At the PBEsol on HSE06 geometries level, V_{O}–Zn_{Al} in alpha-alumina (charge +2, spin 1/2, about C1 symmetry, nucleus: Al with 6 O at 1.84 to 2.00 Å, 1.87 Å from the atom with the most spin) shows an aluminum-27 nuclear quadrupole coupling eQV_zz/h of 2.30 MHz and a Voronoi spin population of the atom of -0.001 electrons.

At the PBEsol on HSE06 geometries level, Zr_{Al}–Ge_{Al} in 2H-aluminum nitride (charge +1, spin 1/2, about Cs symmetry, nucleus: Al with 4 N at 1.85 to 1.90 Å, 3.2 Å from the atom with the most spin, mean of 2 alike) (remark: this charge is never the stable one; the sign means little, as η is near 1) shows an aluminum-27 nuclear quadrupole coupling eQV_zz/h of 2.62 MHz.